Within r2SCAN, an O vacancy with added F near the interface of amorphous Al2O3 on amorphous In3GaZn2O8 (1.3 Å into the amorphous In3GaZn2O8 from interface 1) (remark: one site in one model; a nearby site is lower; a lower state of another sort isn't counted; a lower structure may be missing; not checked against measurements) is found to have a passivation reaction energy referenced to F2 molecules, with the Fermi level at mid-gap of amorphous In3GaZn2O8 (negative = exothermic) of -3.69 eV and a passivation reaction energy with HF as source and 1/2 H2 as by-product, EF at mid-gap of amorphous In3GaZn2O8 (negative if exothermic) of -0.88 eV. Within dielectric-dependent range-separated hybrid r2SCAN, Nb-for-Mo substitution in a suspended 2H Janus MoSSe monolayer is found to have a stable charge state at midgap Fermi level of -1 e, a highest thermodynamically stable charge state of 1 e and a minimum stable charge state of -1 e. Within r2SCAN, an O atom (bonded to 3 In and 1 Ga; 3.80 Å from the defect) at interstitial H (charge -1; as a hydroxyl; nearest metals Zn at 2.4 Å, Zn at 2.5 Å, In at 2.6 Å, Zn at 3.0 Å and Ga at 3.4 Å) in amorphous-phase InGaZnO4 (remark: such values missed their lab check; a learned potential made the glass; metals trap two of the electrons, and in HSE06 such forms are almost never as stable as charge +1) is found to have a C_Q(¹⁷O) of 3.70 MHz and a quadrupolar asymmetry of 0.81. Within RPBE//rev-vdW-DF2, TaCp(CO)4 adsorbed on Si-terminated TaSi2(10-12) (remark: the same calculation in rev-vdW-DF2 missed its lab check; the surface itself rearranges) is found to have a ΔE_ads (negative for stable adsorption) of 1.15 eV and an E_form using solid Ta and CH4, H2O and H2 gases as references of 15.15 eV. the dissociation of adsorbed CHCO into adsorbed CHC and O on Mo(111) was studied in optB88-vdW//rev-vdW-DF2 (remark: the same calculation in rev-vdW-DF2 missed its lab check), where its activation energy (Ea) relative to the adsorbed reactant state equals 0.74 eV. Fe incorporated on the Cd sublattice (Fe_Cd) in zinc-blende CdS (F-43m, No. 216) was studied in HSE06 (remark: this method missed its lab check), where its maximum stable charge state, q_max equals 1 e and its lowest thermodynamically stable charge state equals 0.00 e. Within RPBE//r2SCAN+rVV10, the reaction Mn* + 2 Cl* → Mn vacancy + MnCl2(g) at a top Mn atom (originally bonded to 5 Cl) on (10-14) facet of MnCl2 (A = 1.58 nm² per surface cell) (remark: not checked against measurements) is found to have a desorption energy of the volatile etch product of 1.07 eV. Within PBEsol, Hf incorporated on the Ge sublattice (Hf_Ge) in argutite (GeO2) (charge-neutral) is found to have a Hf self-force constant along the softest principal axis of 18.1 eV/Å², an on-site force constant of Hf along the intermediate principal axis of 27.1 eV/Å² and a maximum principal value of the onsite force-constant tensor Φii of the hafnium atom of 36.4 eV/Å². Within PBEsol on HSE06 geometries, Ru incorporated on the In sublattice (Ru_In) in bixbyite In2O3 (Ia-3, No. 206) (charge +2, spin 3/2, on the In site with 6 O at a mean 2.18 Å, about S6 symmetry, nucleus: In with 6 O at 2.11 to 2.24 Å, 3.85 Å from the atom with the most spin, mean of 6 alike) (remark: the isotropic part lacks core polarization) is found to have an isotropic part of the ¹¹⁵In hyperfine interaction of 6.61 MHz and an axial hyperfine parameter b for indium-115 (with A∥ = a + 2b) of 0.79 MHz. Cr(acac)3 adsorbed on α-cristobalite SiO2(101) with 4.9 single silanols per nm² (adsorbed without dissociation, 0.61/nm²) was studied in RPBE-D3//r2SCAN+rVV10 (remark: the same calculation in r2SCAN+rVV10 missed its lab check), where its binding energy to the surface (negative if bound) equals -1.24 eV. Within PBE0-D3(BJ)//ωB97X-D3(BJ), gaseous AlCl2(NMe2) (name: dichloro(dimethylamido)aluminium) (remark: not checked against measurements) is found to have an adiabatic ionization potential of 8.28 eV, an EA (adiabatic) of 0.79 eV and an anion vertical detachment energy of 1.84 eV. Within r2SCAN, an O atom (bonded to 2 In and 1 Ga; 3.16 Å from the defect) at an O vacancy holding one H (charge +1; as H on metal; the missing O was bonded to 2 In and 1 Ga; nearest metals Ga at 1.9 Å, In at 2.2 Å, In at 2.4 Å, Ga at 3.0 Å and Ga at 3.4 Å) in amorphous In-Ga-O with In:Ga = 1:2 (remark: such values missed their lab check; a learned potential made the glass; the sign means little, as η is near 1) is found to have a C_Q(¹⁷O) of 5.47 MHz and a quadrupolar asymmetry of 0.97.